Calculated properties

We ran PET-OMAD-S (machine-learned potential) on Nb$_5$V [C2/m, monoclinic] and found that its atomic volume is 17 A^3/atom.
We ran r2SCAN+rVV10 on YAg$_2$In [I4/mmm, tetragonal] and found that its computed band gap is 0.0 eV.
We ran HSE on ZnHfN$_2$ [P3m1, trigonal] (at 10 GPa) and found that its computed band gap is 3.4 eV.
We ran PET-MAD-S 1.6+D3(BJ) (machine-learned potential) on FrKBr$_2$ [R$\bar{3}$m, rhombohedral] (on the lattice of FrKI2) (remark: without LO-TO splitting) and found that its maximum zone-center phonon frequency (no LO-TO splitting) is 85 cm⁻¹.
We ran r2SCAN+rVV10 on molybdenum trioxide-II and found that its minimum first-shell distance around O is 1.670 Å and its longest O–X distance (X = first-shell neighbor) is 1.939 Å.
When CaAg$_2$GaS$_4$ [I$\bar{4}$2m, tetragonal] is calculated with r²SCAN, the ρ is 4.508 g/cm³, the avg. NN distance r$_{NN}$ is 2.421 Å, the lattice parameter along the a axis is 6.862 Å, the c is 7.099 Å and the Ca-site bond length averaged over the 8 nearest neighbours is 3.084 Å.
We ran DFT-LDA on VMoSe$_3$Te [P3m1, trigonal] (remark: doubtful: it includes the strain energy of another functional's geometry) and found that its ΔE$_f$ is -0.6 eV per atom.
When OsIn$_3$ [P4$_2$/mnm, tetragonal] is calculated with PET-OMat-S (machine-learned potential), the atomic volume is 23 A^3/atom.
We ran r²SCAN on KYS$_2$ [R$\bar{3}$m, rhombohedral] (-1% biaxial strain in the (11-20) plane) and found that its lowest q = 0 optical phonon frequency ν$_{opt}$ (minus sign if imaginary) is 110.7 cm⁻¹, its average ε$_∞$ is 4.457 and its directionally averaged long-wavelength refractive index is 2.111.
We ran GGA-PBEsol on W$_5$Fe [P4/mmm, tetragonal] and found that its net magnetization is 0.4 Bohr magnetons per atom.
When zinc-blende cadmium sulfide (+1% biaxial strain in the (110) plane) is calculated with GGA-PBEsol, the total energy per atom referenced to zero strain is 1.172 meV atom⁻¹ and the mean biaxial stress (tension positive) is 0.909 GPa.
We ran HISS on Sr2Sb2O5 [C2/m] (remark: doubtful) and found that its electron band mass is 1.29 m_e.